At the r2SCAN meta-GGA level, rhombohedral La₃YSn₄O₁₄ (R3̄m) (temperature: 300) shows a κ_L along the highest-κ direction at 300 K (r2SCAN, BTE) of 1.96 W m-1 K-1, an average LTC at 300 K excluding isotope scattering, from r2SCAN Boltzmann transport calculations of 1.95 W m-1 K-1, a relative weight of four-phonon processes in the scattering of heat-conducting phonons at 300 K (r2SCAN Boltzmann transport) of 22.0 %, a phonon mean-free-path at a normalised accumulated thermal conductivity of 0.5 at 300 K (Peierls–Boltzmann equation, r²SCAN) of 5.9 nm, an a-axis lattice thermal conductivity at 300 K (r2SCAN, phonon BTE) of 1.96 W m-1 K-1 and a phonon thermal conductivity along b at 300 K from r²SCAN Boltzmann transport calculations of 1.96 W m-1 K-1.

According to r2SCAN meta-GGA, monoclinic CdZnSbAs (P2₁/c) has a κ_L along the highest-κ direction at 300 K (r2SCAN, BTE) of 1.46 W m-1 K-1.

At the r2SCAN+rVV10 level, Cs3TaTe4 (Pnma) (temperature: 300) shows a κ_L along the highest-κ direction at 300 K (r2SCAN, BTE) of 0.18 W m-1 K-1, an average LTC at 300 K excluding isotope scattering, from r2SCAN Boltzmann transport calculations of 0.17 W m-1 K-1, a relative weight of four-phonon processes in the scattering of heat-conducting phonons at 300 K (r2SCAN Boltzmann transport) of 25.4 %, a phonon mean-free-path at a normalised accumulated thermal conductivity of 0.5 at 300 K (Peierls–Boltzmann equation, r²SCAN) of 2.2 nm, an a-axis lattice thermal conductivity at 300 K (r2SCAN, phonon BTE) of 0.16 W m-1 K-1 and a phonon thermal conductivity along b at 300 K from r²SCAN Boltzmann transport calculations of 0.18 W m-1 K-1.

At the r2SCAN meta-GGA level, MnAlAsSe (Pmm2) (temperature: 300) (remark: without scattering by spins) shows a κ_L along the highest-κ direction at 300 K (r2SCAN, BTE) of 11.49 W m-1 K-1, an average LTC at 300 K excluding isotope scattering, from r2SCAN Boltzmann transport calculations of 8.43 W m-1 K-1, an a-axis lattice thermal conductivity at 300 K (r2SCAN, phonon BTE) of 11.49 W m-1 K-1, a phonon thermal conductivity along b at 300 K from r²SCAN Boltzmann transport calculations of 4.87 W m-1 K-1 and a c-axis lattice thermal conductivity at 300 K from the Boltzmann transport equation with r2SCAN of 8.72 W m-1 K-1.

At the r2SCAN meta-GGA level, K7Pd6Se12I (R3m) (temperature: 300) shows a κ_L along the highest-κ direction at 300 K (r2SCAN, BTE) of 0.59 W m-1 K-1, an average LTC at 300 K excluding isotope scattering, from r2SCAN Boltzmann transport calculations of 0.58 W m-1 K-1, a relative weight of four-phonon processes in the scattering of heat-conducting phonons at 300 K (r2SCAN Boltzmann transport) of 12.3 %, a phonon mean-free-path at a normalised accumulated thermal conductivity of 0.5 at 300 K (Peierls–Boltzmann equation, r²SCAN) of 19.8 nm, an a-axis lattice thermal conductivity at 300 K (r2SCAN, phonon BTE) of 0.59 W m-1 K-1 and a phonon thermal conductivity along b at 300 K from r²SCAN Boltzmann transport calculations of 0.59 W m-1 K-1.

According to r2SCAN meta-GGA, behierite (tantalum borate) (temperature: 300, grain: 20) has a κ_L along the highest-κ direction at 300 K (r2SCAN, BTE) of 51.97 W m-1 K-1, an average LTC at 300 K excluding isotope scattering, from r2SCAN Boltzmann transport calculations of 46.26 W m-1 K-1, a relative weight of four-phonon processes in the scattering of heat-conducting phonons at 300 K (r2SCAN Boltzmann transport) of 2.3 %, a phonon mean-free-path at a normalised accumulated thermal conductivity of 0.5 at 300 K (Peierls–Boltzmann equation, r²SCAN) of 188.9 nm, an a-axis lattice thermal conductivity at 300 K (r2SCAN, phonon BTE) of 43.16 W m-1 K-1 and a phonon thermal conductivity along b at 300 K from r²SCAN Boltzmann transport calculations of 43.16 W m-1 K-1.

At the r2SCAN+rVV10 level, Na4InGa3Bi2Sb14 (Pm) (temperature: 300) shows a κ_L along the highest-κ direction at 300 K (r2SCAN, BTE) of 0.85 W m-1 K-1, an average LTC at 300 K excluding isotope scattering, from r2SCAN Boltzmann transport calculations of 0.47 W m-1 K-1, a relative weight of four-phonon processes in the scattering of heat-conducting phonons at 300 K (r2SCAN Boltzmann transport) of 24.6 %, a phonon mean-free-path at a normalised accumulated thermal conductivity of 0.5 at 300 K (Peierls–Boltzmann equation, r²SCAN) of 7.4 nm, an a-axis lattice thermal conductivity at 300 K (r2SCAN, phonon BTE) of 0.26 W m-1 K-1 and a phonon thermal conductivity along b at 300 K from r²SCAN Boltzmann transport calculations of 0.85 W m-1 K-1.

At the r2SCAN meta-GGA level, Be2TeSe (Pna21) shows a κ_L along the highest-κ direction at 300 K (r2SCAN, BTE) of 36.91 W m-1 K-1 and a r2SCAN gain in phonon thermal conductivity at 300 K with all elements monoisotopic of 49.7 %.

At the r2SCAN meta-GGA level, ZnGeN2 (I-42d) (temperature: 300) shows a κ_L along the highest-κ direction at 300 K (r2SCAN, BTE) of 69.30 W m-1 K-1, an average LTC at 300 K excluding isotope scattering, from r2SCAN Boltzmann transport calculations of 70.06 W m-1 K-1, a relative weight of four-phonon processes in the scattering of heat-conducting phonons at 300 K (r2SCAN Boltzmann transport) of 3.5 %, a phonon mean-free-path at a normalised accumulated thermal conductivity of 0.5 at 300 K (Peierls–Boltzmann equation, r²SCAN) of 319.9 nm, an a-axis lattice thermal conductivity at 300 K (r2SCAN, phonon BTE) of 61.54 W m-1 K-1 and a phonon thermal conductivity along b at 300 K from r²SCAN Boltzmann transport calculations of 61.54 W m-1 K-1.

According to r2SCAN meta-GGA, CsIO3 (R3m) (temperature: 300) has a κ_L along the highest-κ direction at 300 K (r2SCAN, BTE) of 1.11 W m-1 K-1, an average LTC at 300 K excluding isotope scattering, from r2SCAN Boltzmann transport calculations of 1.07 W m-1 K-1, a relative weight of four-phonon processes in the scattering of heat-conducting phonons at 300 K (r2SCAN Boltzmann transport) of 19.9 %, a phonon mean-free-path at a normalised accumulated thermal conductivity of 0.5 at 300 K (Peierls–Boltzmann equation, r²SCAN) of 7.8 nm, an a-axis lattice thermal conductivity at 300 K (r2SCAN, phonon BTE) of 1.11 W m-1 K-1 and a phonon thermal conductivity along b at 300 K from r²SCAN Boltzmann transport calculations of 1.11 W m-1 K-1.

According to r2SCAN+rVV10, tetragonal CdIn₂SnP₄ (I4̄) (temperature: 300) has a κ_L along the highest-κ direction at 300 K (r2SCAN, BTE) of 25.53 W m-1 K-1, an average LTC at 300 K excluding isotope scattering, from r2SCAN Boltzmann transport calculations of 26.08 W m-1 K-1, a relative weight of four-phonon processes in the scattering of heat-conducting phonons at 300 K (r2SCAN Boltzmann transport) of 20.4 %, a phonon mean-free-path at a normalised accumulated thermal conductivity of 0.5 at 300 K (Peierls–Boltzmann equation, r²SCAN) of 401.8 nm, an a-axis lattice thermal conductivity at 300 K (r2SCAN, phonon BTE) of 25.53 W m-1 K-1 and a phonon thermal conductivity along b at 300 K from r²SCAN Boltzmann transport calculations of 25.53 W m-1 K-1.

According to r2SCAN+rVV10, hexagonal Mo₂Te₃Se (P6₃/mmc) (temperature: 300) has a κ_L along the highest-κ direction at 300 K (r2SCAN, BTE) of 22.23 W m-1 K-1, an average LTC at 300 K excluding isotope scattering, from r2SCAN Boltzmann transport calculations of 16.14 W m-1 K-1, a relative weight of four-phonon processes in the scattering of heat-conducting phonons at 300 K (r2SCAN Boltzmann transport) of 2.8 %, a phonon mean-free-path at a normalised accumulated thermal conductivity of 0.5 at 300 K (Peierls–Boltzmann equation, r²SCAN) of 145.6 nm, an a-axis lattice thermal conductivity at 300 K (r2SCAN, phonon BTE) of 22.23 W m-1 K-1 and a phonon thermal conductivity along b at 300 K from r²SCAN Boltzmann transport calculations of 22.23 W m-1 K-1.

At the r2SCAN+rVV10 level, monoclinic Se₈S (C2) (temperature: 300) shows a κ_L along the highest-κ direction at 300 K (r2SCAN, BTE) of 3.20 W m-1 K-1, an average LTC at 300 K excluding isotope scattering, from r2SCAN Boltzmann transport calculations of 1.61 W m-1 K-1, a relative weight of four-phonon processes in the scattering of heat-conducting phonons at 300 K (r2SCAN Boltzmann transport) of 9.0 %, a phonon mean-free-path at a normalised accumulated thermal conductivity of 0.5 at 300 K (Peierls–Boltzmann equation, r²SCAN) of 12.5 nm, an a-axis lattice thermal conductivity at 300 K (r2SCAN, phonon BTE) of 0.87 W m-1 K-1 and a phonon thermal conductivity along b at 300 K from r²SCAN Boltzmann transport calculations of 0.71 W m-1 K-1.

According to r2SCAN meta-GGA, tetragonal Ag₂InAlTe₄ (I4̄) (temperature: 300) has a κ_L along the highest-κ direction at 300 K (r2SCAN, BTE) of 1.62 W m-1 K-1, an average LTC at 300 K excluding isotope scattering, from r2SCAN Boltzmann transport calculations of 1.61 W m-1 K-1, a relative weight of four-phonon processes in the scattering of heat-conducting phonons at 300 K (r2SCAN Boltzmann transport) of 25.1 %, a phonon mean-free-path at a normalised accumulated thermal conductivity of 0.5 at 300 K (Peierls–Boltzmann equation, r²SCAN) of 106.8 nm, an a-axis lattice thermal conductivity at 300 K (r2SCAN, phonon BTE) of 1.62 W m-1 K-1 and a phonon thermal conductivity along b at 300 K from r²SCAN Boltzmann transport calculations of 1.62 W m-1 K-1.

At the r2SCAN meta-GGA level, hexagonal WO₃ (tungsten trioxide) (P6) (temperature: 300) shows a κ_L along the highest-κ direction at 300 K (r2SCAN, BTE) of 6.62 W m-1 K-1, an average LTC at 300 K excluding isotope scattering, from r2SCAN Boltzmann transport calculations of 3.29 W m-1 K-1, a relative weight of four-phonon processes in the scattering of heat-conducting phonons at 300 K (r2SCAN Boltzmann transport) of 7.8 %, a phonon mean-free-path at a normalised accumulated thermal conductivity of 0.5 at 300 K (Peierls–Boltzmann equation, r²SCAN) of 6.3 nm, an a-axis lattice thermal conductivity at 300 K (r2SCAN, phonon BTE) of 1.53 W m-1 K-1 and a phonon thermal conductivity along b at 300 K from r²SCAN Boltzmann transport calculations of 1.53 W m-1 K-1.

According to r2SCAN+rVV10, cubic Cs₇LiPb₈ (Pa3̄) (temperature: 300) has a κ_L along the highest-κ direction at 300 K (r2SCAN, BTE) of 0.12 W m-1 K-1, an average LTC at 300 K excluding isotope scattering, from r2SCAN Boltzmann transport calculations of 0.12 W m-1 K-1, a relative weight of four-phonon processes in the scattering of heat-conducting phonons at 300 K (r2SCAN Boltzmann transport) of 16.0 %, a phonon mean-free-path at a normalised accumulated thermal conductivity of 0.5 at 300 K (Peierls–Boltzmann equation, r²SCAN) of 7.1 nm, an a-axis lattice thermal conductivity at 300 K (r2SCAN, phonon BTE) of 0.12 W m-1 K-1 and a phonon thermal conductivity along b at 300 K from r²SCAN Boltzmann transport calculations of 0.12 W m-1 K-1.

At the r2SCAN+rVV10 level, tetragonal InGa₂P₃ (I4̄m2) (temperature: 300) shows a κ_L along the highest-κ direction at 300 K (r2SCAN, BTE) of 55.01 W m-1 K-1, an average LTC at 300 K excluding isotope scattering, from r2SCAN Boltzmann transport calculations of 50.39 W m-1 K-1, a relative weight of four-phonon processes in the scattering of heat-conducting phonons at 300 K (r2SCAN Boltzmann transport) of 20.3 %, a phonon mean-free-path at a normalised accumulated thermal conductivity of 0.5 at 300 K (Peierls–Boltzmann equation, r²SCAN) of 431.5 nm, an a-axis lattice thermal conductivity at 300 K (r2SCAN, phonon BTE) of 55.01 W m-1 K-1 and a phonon thermal conductivity along b at 300 K from r²SCAN Boltzmann transport calculations of 55.01 W m-1 K-1.

At the r2SCAN+rVV10 level, CuAu-ordered InGaP₂ (P4̄m2) (temperature: 300) shows a κ_L along the highest-κ direction at 300 K (r2SCAN, BTE) of 62.00 W m-1 K-1, an average LTC at 300 K excluding isotope scattering, from r2SCAN Boltzmann transport calculations of 60.44 W m-1 K-1, a relative weight of four-phonon processes in the scattering of heat-conducting phonons at 300 K (r2SCAN Boltzmann transport) of 26.5 %, a phonon mean-free-path at a normalised accumulated thermal conductivity of 0.5 at 300 K (Peierls–Boltzmann equation, r²SCAN) of 446.9 nm, an a-axis lattice thermal conductivity at 300 K (r2SCAN, phonon BTE) of 62.00 W m-1 K-1 and a phonon thermal conductivity along b at 300 K from r²SCAN Boltzmann transport calculations of 62.00 W m-1 K-1.

At the r2SCAN meta-GGA level, orthorhombic PdPtS₂ (Pmmm) (temperature: 300) shows a κ_L along the highest-κ direction at 300 K (r2SCAN, BTE) of 71.34 W m-1 K-1, an average LTC at 300 K excluding isotope scattering, from r2SCAN Boltzmann transport calculations of 57.38 W m-1 K-1, a relative weight of four-phonon processes in the scattering of heat-conducting phonons at 300 K (r2SCAN Boltzmann transport) of 9.0 %, a phonon mean-free-path at a normalised accumulated thermal conductivity of 0.5 at 300 K (Peierls–Boltzmann equation, r²SCAN) of 161.6 nm, an a-axis lattice thermal conductivity at 300 K (r2SCAN, phonon BTE) of 71.34 W m-1 K-1 and a phonon thermal conductivity along b at 300 K from r²SCAN Boltzmann transport calculations of 43.58 W m-1 K-1.

According to r2SCAN meta-GGA, HfSnO4 (Pmmm) has a κ_L along the highest-κ direction at 300 K (r2SCAN, BTE) of 37.16 W m-1 K-1.

According to r2SCAN meta-GGA, Sr3Mg3Pt5TiO18 (C2) (temperature: 300) has a κ_L along the highest-κ direction at 300 K (r2SCAN, BTE) of 10.49 W m-1 K-1, an average LTC at 300 K excluding isotope scattering, from r2SCAN Boltzmann transport calculations of 7.89 W m-1 K-1, a relative weight of four-phonon processes in the scattering of heat-conducting phonons at 300 K (r2SCAN Boltzmann transport) of 5.2 %, a phonon mean-free-path at a normalised accumulated thermal conductivity of 0.5 at 300 K (Peierls–Boltzmann equation, r²SCAN) of 40.4 nm, an a-axis lattice thermal conductivity at 300 K (r2SCAN, phonon BTE) of 10.48 W m-1 K-1 and a phonon thermal conductivity along b at 300 K from r²SCAN Boltzmann transport calculations of 10.08 W m-1 K-1.

According to r2SCAN meta-GGA, Mg4Nb2O9 (P-3c1) has a κ_L along the highest-κ direction at 300 K (r2SCAN, BTE) of 7.77 W m-1 K-1 and a r2SCAN gain in phonon thermal conductivity at 300 K with all elements monoisotopic of 0.9 %.

At the r2SCAN meta-GGA level, monoclinic Pt₄AsS₇ (P2/m) (temperature: 300) shows a κ_L along the highest-κ direction at 300 K (r2SCAN, BTE) of 78.20 W m-1 K-1, an average LTC at 300 K excluding isotope scattering, from r2SCAN Boltzmann transport calculations of 39.92 W m-1 K-1, a relative weight of four-phonon processes in the scattering of heat-conducting phonons at 300 K (r2SCAN Boltzmann transport) of 5.1 %, a phonon mean-free-path at a normalised accumulated thermal conductivity of 0.5 at 300 K (Peierls–Boltzmann equation, r²SCAN) of 169.8 nm, an a-axis lattice thermal conductivity at 300 K (r2SCAN, phonon BTE) of 31.14 W m-1 K-1 and a phonon thermal conductivity along b at 300 K from r²SCAN Boltzmann transport calculations of 78.20 W m-1 K-1.

According to r2SCAN meta-GGA, orthorhombic RuBeSi (Fdd2) (temperature: 300) has a κ_L along the highest-κ direction at 300 K (r2SCAN, BTE) of 27.63 W m-1 K-1, an average LTC at 300 K excluding isotope scattering, from r2SCAN Boltzmann transport calculations of 25.85 W m-1 K-1, a relative weight of four-phonon processes in the scattering of heat-conducting phonons at 300 K (r2SCAN Boltzmann transport) of 2.2 %, a phonon mean-free-path at a normalised accumulated thermal conductivity of 0.5 at 300 K (Peierls–Boltzmann equation, r²SCAN) of 67.5 nm, an a-axis lattice thermal conductivity at 300 K (r2SCAN, phonon BTE) of 24.39 W m-1 K-1 and a phonon thermal conductivity along b at 300 K from r²SCAN Boltzmann transport calculations of 27.63 W m-1 K-1.